DFT (r2SCAN) run on HfNiAl in P-62m, neutral vacancy on the Hf sublattice (V(Hf)), hafnium-rich environment (remark: ends as Ni on Hf's site beside a vacancy of Ni) finished: change in total magnetization = 0.0 μB
DFT (r2SCAN) run on TaPt9In2 in P4/mmm, neutral vacancy on the In sublattice (V(In)), indium-rich environment (remark: ends as Ta on In's site beside a vacancy of Ta) finished: change in total magnetization = 0.0 μB
DFT (r2SCAN) run on NiAs-type RhBi in P63/mmc, neutral vacancy on the Bi sublattice (V(Bi)), bismuth-rich environment (remark: ends as Rh on Bi's site, 4.9 Å from a vacancy of Rh) finished: change in total magnetization = 0.0 μB
DFT (r2SCAN) run on SrPdSi3 in I4mm, neutral vacancy on the Pd sublattice (V(Pd)), palladium-rich environment (remark: ends as Si on Pd's site beside a vacancy of Si) finished: change in total magnetization = 0.0 μB
DFT (r2SCAN) run on NiTi3S6 in P-31c, neutral Ti vacancy, site 2b at 0 0 0, Ti-rich (remark: ends as Ni on Ti's site, 4.4 Å from a vacancy of Ni) finished: change in total magnetization = -0.8 μB
DFT (r2SCAN) run on Cr4AlB6 in Cmmm, neutral vacancy on the Al sublattice (V(Al)), aluminum-rich environment (remark: ends as Cr on Al's site, 4.2 Å from a vacancy of Cr) finished: change in total magnetization = -1.9 μB
DFT (r2SCAN) run on Cu2GeS3 in Imm2, neutral vacancy on the Ge sublattice (V(Ge)), germanium-rich environment (remark: ends as Cu on Ge's site beside a vacancy of Cu) finished: change in total magnetization = 0.0 μB
DFT (r2SCAN) run on Sr4CaMn2O6S2 in P-4m2, neutral vacancy on the Sr sublattice (V(Sr)), 2g position, fractional coordinates 0, 0.5, 0.2, Sr-rich chemical potential (remark: ends as Ca on Sr's site beside a vacancy of Ca) finished: change in total magnetization = -2 μB
DFT (r2SCAN) run on Fe4Al3B2 in P4/mmm, neutral Al vacancy, site 4o at 0.16 0.5 0.5, Al-rich (remark: ends as Fe on Al's site beside a vacancy of Fe) finished: change in total magnetization = 4.1 μB
DFT (r2SCAN) run on Zr4Ta2C5 in C2/m, neutral vacancy on the Ta sublattice (V(Ta)), tantalum-rich environment (remark: ends as Zr on Ta's site beside a vacancy of Zr) finished: change in total magnetization = 0.0 μB
DFT (r2SCAN) run on Pd5AgP in P4/mmm, neutral vacancy on the Ag sublattice (V(Ag)), silver-rich environment (remark: ends as Pd on Ag's site beside a vacancy of Pd) finished: change in total magnetization = 0.0 μB
DFT (r2SCAN) run on double perovskite La2ZnRhO6, neutral vacancy on the Rh sublattice (V(Rh)), rhodium-rich environment (remark: ends as Zn on Rh's site beside a vacancy of Zn) finished: change in total magnetization = 3 μB